Simulation summary

1. trigonal Hf1 N4 Nb2 Ru1 in P3m1, #156: PET-OMat-S (machine-learned potential) lowest Γ-point phonon frequency excluding acoustic modes (imaginary reported as negative) -147.9 cm⁻¹
2. hexagonal As1 Na3 Sb2 Sr3 in P-62m, #189: LDA lowest Γ-point phonon frequency excluding acoustic modes (imaginary reported as negative) 89.01 cm⁻¹
3. rhombohedral Cu1 La1 O3 in R-3c, #167, [11-20] axis strained uniaxially by +2.4%: MACE-MPA-0 (machine-learned potential) lowest Γ-point phonon frequency excluding acoustic modes (imaginary reported as negative) 71.05 cm⁻¹
4. monoclinic Ba2 Ca2 Ge1 Se8 Si1 in Pm, #6, lattice fixed to that of Ba2Ca2SiGeS8: MACE-MPA-0 (machine-learned potential) lowest Γ-point phonon frequency excluding acoustic modes (imaginary reported as negative) -49.62 cm⁻¹